Computed values

Compound; Space group; System; Theory; Remark; Result
single In adatom on the Ru(0001) surface; -; unreacted adsorbed state; r²SCAN+rVV10; "this method missed its lab check; the program warned about an electronic state"; adsorption energy relative to the isolated gas-phase atom (positive = exothermic) 3.52 eV
missing O atom near the interface of a SiO₂ film on Si(111); -; z = 1.0 Å into a-SiO₂ (z = 0 at interface 2), bonding neighbors: 2 Si; TASK; "one site in one model; one charge is only metastable; not converged with the cell's size; the same calculation in HSE06 missed its lab check"; "defect level (+2/+1) above EV of silicon -0.41 eV; defect level (+2/0) above EV of silicon -1.58 eV"
gaseous GaMe(NH3); -; name: ammine(methyl)gallium; binary-encounter-Bethe (BEB) theory on Hartree-Fock orbitals with an ωB97M-V threshold; not checked against measurements; "kiz (Maxwellian, Te = 2 eV) 1.2e-15 m³/s; kiz (Maxwellian, Te = 3 eV) 5.4e-15 m³/s; kiz (Maxwellian, Te = 5 eV) 2.3e-14 m³/s; kiz (Maxwellian, Te = 10 eV) 8.8e-14 m³/s"
hydroxylated monoclinic HfO₂(-111) with 2.3 terminal and 2.3 bridging OH/nm²; -; "reaction (O)2Hf(C5H5)(NMe2)* + H2O → (O)2Hf(C5H5)(OH)* + HNMe2 (co-reactant's ligand exchange; following O-H* + HfCp(NMe2)3 → O-Hf(C5H5)(NMe2)2* + HNMe2 and then O-H* + O-Hf(C5H5)(NMe2)2* → (O)2Hf(C5H5)(NMe2)* + HNMe2; the grafted Hf is bonded to three O of the surface), 1.31 nm² surface cell"; RPBE//r²SCAN+rVV10; not checked against measurements; "adsorption energy of the reactant before it reacts (negative values mean binding) -0.57 eV; E_rxn (separated products vs. separated reactants) -1.48 eV; energy of the separated products relative to the separated reactants, at the best site found -1.38 eV; ΔE_rxn from the separated reactants to the adsorbed products, prior to desorption -1.42 eV; energy cost of desorbing the gaseous product from the surface -0.06 eV"
gaseous CH3NNH; -; 10 Pa mixed with 100 Pa of N₂; unimolecular rate theory on ωB97M-V//PBE0-D3(BJ); this method missed its lab check on main-group rates; "log10 of the upper limit to the total single-step unimolecular decomposition rate in s⁻¹ at 100 °C -15.7; log10 of the upper limit to the total single-step unimolecular decomposition rate in s⁻¹ at 200 °C -9.6; log10 of the upper limit to the total single-step unimolecular decomposition rate in s⁻¹ at 300 °C -5.7; log10 of the upper limit to the total single-step unimolecular decomposition rate in s⁻¹ at 400 °C -3.0; temperature at which the upper bound on the total single-step unimolecular decomposition rate constant reaches 0.01 s⁻¹ 445 °C"
InGaZnO₄ with an amorphous structure; -; "O atom (bonded to 2 In and 2 Ga; 3.52 Å from the defect) at an O vacancy (charge +2; the missing O was bonded to 2 In, 1 Ga and 1 Zn; nearest metals In at 2.3 Å, In at 2.3 Å, Zn at 2.5 Å, Ga at 2.9 Å and Ga at 3.2 Å)"; LAK on r²SCAN geometries; "such values missed their lab check; a learned potential made the glass; the sign means little, as η is near 1"; ¹⁷O NMR quadrupolar coupling parameter C_Q 2.44 MHz
amorphous In-Ga-Zn oxide (In:Ga:Zn = 4:1:1); -; "In atom (bonded to 4 O; 3.48 Å from the defect) at interstitial H (charge +1; as a hydroxyl; nearest metals Ga at 2.5 Å, In at 2.5 Å, In at 2.5 Å, Zn at 2.7 Å and In at 3.3 Å)"; LAK on r²SCAN geometries; "such values missed their lab check, which had only other elements; a learned potential made the glass; the sign means little, as η is near 1"; ¹¹⁵In NQCC (C_Q) -143 MHz
gaseous NsBu2⁺; -; rearranged, cation of: di-sec-butylaminyl radical; ωB97M-V//ωB97X-D3(BJ); -; multiplicity of the most stable spin state 1
aqueous conversion of [TiOF(H2O)4]⁺ (distorted octahedral, singlet) to [TiF(OH)2(H2O)2]⁺ (trigonal bipyramidal, singlet); -; stoichiometry completed with H₂O(l); LC-ωPBE-D3(BJ)/SMD//B3LYP-D4 with no outer waters; not checked against measurements; standard Gibbs energy change at 25 °C 16.7 kJ/mol
gas-phase reaction Rh(EtCp)(cod) + NH3 → Rh(NH2)(cod) + EtCpH; -; cod: 1,5-cyclooctadiene; ωB97M-V//PBE0-D3(BJ); "not checked against measurements; the saddle lies below the separated products; the barrier from the reactants' complex may be much higher"; "enthalpy of activation at 298 K (one step, relative to separated reactants) 152.9 kJ/mol; GTS − ΣG(separated reactants) at 298 K and 1 bar, one step 198 kJ/mol; GTS − ΣG(separated reactants) at 500 K and 1 bar, one step 229 kJ/mol; GTS − ΣG(separated reactants) at 700 K and 1 bar, one step 260 kJ/mol"
Cl–Si(100)(2×1) with one Si–Cl bond per dimer atom; -; "C atom (in C7H6O; bonded to H and 2 C; one of 5 alike) of reacted benzaldehyde (inserted into a surface Si-Si bond), surface coverage 0.85 nm⁻²"; PBEsol ΔSCF on r²SCAN+rVV10 geometries; "its lab check passed, but had no case like this; other products may be lower"; C 1s core ionization energy (relative to the vacuum level of the surface with no adsorbate, calibrated using one experimental peak) 289.44 eV
gas-phase dissociative ionization e⁻ + InMe2(OH) → InMe(OH)⁺ + CH3 + 2 e⁻; -; -; r²SCAN-D4//ωB97X-D3(BJ); not checked against measurements; thermochemical threshold at 0 K 9.09 eV
cyclo[CCHCH(O)CH₂CH₂CH]* + O* → cyclo[CCCH₂CH₂CH(O)CH]* + OH* on W(110); -; -; optB88-vdW//rev-vdW-DF2; not checked against measurements; reaction energy with each species adsorbed separately 0.41 eV
wurtzite AlN with Mg on 16.7% of the cation sites and Ti on 16.7% of the cation sites; -; (0001) film at -3% biaxial strain, one quasi-random Al32Mg8Ti8N48 cell, single domain; r²SCAN; the same calculation in r2SCAN+rVV10 missed its lab check; effective thin-film piezoelectric coefficient d33,f (substrate-clamped, along the surface normal) 2.99 pm/V
NMe3 adsorbed on α-cristobalite SiO2(101) with 4.9 single silanols per nm²; -; molecular adsorption, coverage 0.61 nm⁻²; RPBE-D3//r²SCAN+rVV10; the same calculation in r2SCAN+rVV10 missed its lab check; Ead (negative values indicate attraction to the surface) -0.84 eV
4H-SiC; -; Cu-on-C substitution, 4H phase, k site of the C sublattice, net charge +3, with off-center relaxation of Cu; HSE06 (partly with r²SCAN force constants) + T-matrix; "not checked against measurements; the defect's scattering is probably a little low; a weak resonance can come from the cell's size; from a small supercell, whose images affect the defect strongly"; resonance frequency for phonon scattering 2.8 THz
Si dopant on the Hf site at the 180° (100) domain wall in orthorhombic Pca2_1 Hf₀.₅Zr₀.₅O₂; -; same tetragonal pattern in both domains, no polar-layer offset, cation species alternating by plane along [001], defect charge 0, site (0, 0, 0) of the nonpolar parent cell, wall area per defect 51 Å², wall moving by the shift-inside path (O stays within its cation tetrahedron); LDA on r²SCAN+rVV10 geometries; "not checked against measurements; the defect partly reverses its neighbours; the wall slides freely from some places; the fixed cell favours places midway through a step; depends on the cell's width"; "Ea for domain-wall motion past the defect (overall, easy direction) 0.705 eV; highest overall energy barrier for domain-wall motion past the defect in the harder direction 0.724 eV"
amorphous In-Ga-Zn oxide (In:Ga:Zn = 1:2:1); -; O atom (bonded to 2 Ga and 1 Zn at 1.83 to 2.03 Å), defect-free, quenched sample 4; r²SCAN with semicore states; "such values missed their lab check; a learned potential made the glass"; ¹⁷O NMR quadrupolar coupling parameter C_Q -5.53 MHz
amorphous TiO₂ film surface with an areal OH density of 4.1/nm²; -; "reaction Ru(tmm)(CO)3 → Ru(tmm)(CO)2* + CO (Ru(tmm)(CO)3 = tricarbonyl(trimethylenemethane)ruthenium) at a full inhibitor layer of 3-hexyne (bound by hexyne + H* → C6H11*; 2.7 per nm²), less one molecule per cell,, 1.46 nm² supercell"; optB88-vdW//r²SCAN+rVV10; "not checked against measurements; one patch of a glass that a learned potential made; the separated products may be too high"; reaction energy including product desorption, relative to the separated reactants 0.45 eV
substitutional Ni on one Si site 2.5 Å below the Si-terminated (112) surface of tetragonal WSi₂; -; -; BEEF-vdW on rescaled rev-vdW-DF2 geometries; "the same calculation in rev-vdW-DF2 missed its lab check on pure metals; metastable, as a structure with a displaced host atom lies lower"; "substitution energy relative to bulk Si and ferromagnetic bulk Ni 0.94 eV; segregation energy ΔE_seg referenced to a like site 4.4 Å beneath the surface (negative values favour this site) -0.49 eV"
aqueous reaction in which a water molecule cleaves the Si-O bond of Si(OH)₃-OB(OH)₂ (model cluster for borosilicate glass); -; +3 explicit H2O, pure H2O, associative; ωB97M-V/C-PCM//B3LYP-D4; this method missed its lab check; "overall free-energy barrier ΔG‡ (25 °C, largest climb from the reactants or any earlier minimum) 84.3 kJ/mol; log10 of the per-bond transition state theory rate in s⁻¹ at 25 °C in pure H2O -2.0"
dysprosium-doped ZrO₂ in the polar Pca2_1 phase, Dy on 6.25% of cation sites with compensating V_O on 1.56% of O sites; -; zero external stress, random alloy modelled by one Zr₃₀Dy₂O₆₃ SQS; PBEsol; "not checked against measurements; 4f levels left out"; computed band gap (counting any defect levels) 3.33 eV
aqueous cleavage of the In-O bond of In(OH)2(H2O)-OZn(OH)(H2O)2 (a cluster model of an oxide of In, Ga, Zn or Sn, such as IGZO or ITO) by H2O2 (keeping its O-O bond); -; with 3 extra explicit water molecules and 1 M etchant, route where the new group first attaches to the metal; ωB97M-V/C-PCM//B3LYP-D4; "this method missed its lab check; the change with temperature is unreliable; the metal has fewer neighbors than in many solids, so may react far more easily than its film; the metal may hold too few waters; ωB97M-V's barriers on metals are below measured ones; forms with a further bridge, which can be much lower, were left out"; log10 of the pseudo-first-order Eyring rate constant per bond in s⁻¹ at 80 °C and 1 mol/L etchant 5.3
elementary step Rh(PF₃)* + * → Rh* + PF₃* on Rh(111); -; -; r²SCAN+rVV10//rev-vdW-DF2; "the same calculation in rev-vdW-DF2 missed its lab check; the slab's lower magnetic state isn't used"; energy barrier for the surface reaction from the adsorbed initial state 0.08 eV
Ag2ScAl; Fm-3m; -; r²SCAN with spin–orbit coupling; not checked against measurements; ρλ at constant λ 14.2 ×10⁻¹⁶ Ω m²
gaseous Mg(iPr-amd)2; -; name: bis(N,N'-diisopropylacetamidinato)magnesium; ωB97X-D3(BJ); -; "center-to-ligand Mg-N separation 2.050 Å; θ_min(N–Mg–N) 66 °; maximum bond angle θ(N-Mg-N) 135 °"
wurtzite ZnO; P63mc; Pd on Zn's site, net spin 2 μB at charge 0 and 1 μB at charge -1; DD-r²SCAN; -; "acceptor ionization energy (0/-) 2.94 eV; acceptor level (0/-) below Ec 0.41 eV"
AgMgSb; No. 216; r²SCAN geometry; LAK; without dispersion, so weakly bound layers or chains may lie too far apart; "ballistic-limit conductance per cross-sectional area, current crossing the (001) plane 0.157 ×10¹⁵ S/m²; ballistic-limit conductance per cross-sectional area, current crossing the (110) plane 0.162 ×10¹⁵ S/m²; ballistic-limit conductance per cross-sectional area, current crossing the (111) plane 0.163 ×10¹⁵ S/m²"
one Li atom on free-standing pristine monolayer 1H-MoS2, at 4% biaxial tension; -; -; r²SCAN+rVV10; "not checked against measurements; assumes that the spin changes freely"; ΔE‡ for passage through the sheet, relative to the landing site 3.43 eV
the gas-phase dissociative ionization e⁻ + Ge(OEt)4 → Ge(OEt)3 + OEt⁺ (rearranged) + 2 e⁻; -; -; B2GP-PLYP-D3(BJ)//ωB97X-D3(BJ); not checked against measurements; thermochemical threshold at 0 K 10.26 eV
aqueous cleavage of the Si-Si bond of Si(BH3⁻)(SiH3)(OH)-SiH3 (a cluster model of silicon with boron) by HF2⁻; -; adduct-free direct pathway, 1 M etchant, 3 added explicit waters; ωB97M-V/SMD//B3LYP-D4; "this method missed its lab check; continuum solvation is poor at so high a charge"; "electronic energy ΔE of the prereaction complex referenced to the free reactants -34.5 kJ/mol; electronic energy of the first transition state relative to the separated reactants (Si-F forms and Si-Si breaks) 26.1 kJ/mol; electronic energy ΔE of the intermediate (scissile bond broken, incoming group attached to the center) with respect to the free reactants 4.1 kJ/mol; second-step (3 H transfers) transition-state electronic energy relative to the reactants at infinite separation 19.7 kJ/mol; electronic energy of the exit-channel complex relative to the separated-reactant asymptote -135.1 kJ/mol"
Hf-doped InGaZnO₄ (R3m, 25% of Ga sites substituted, 3.1×10²¹ cm⁻³); -; layered Ga/Zn ordering, periodically repeated neutral impurities, r2SCAN lattice of the pure host crystal, spin-orbit coupling not included; HSE06 on r²SCAN geometries; not checked against measurements; "Fermi-surface band velocity as a fraction of the undoped band's, corrected for folding by the dopant superlattice 1.06; retained spectral weight (unfolded band, Fermi surface) 94 %; Hf band character at EF 2.0 %; projected weight of the undoped band on the atom to be replaced, at the Fermi surface 4.3 %"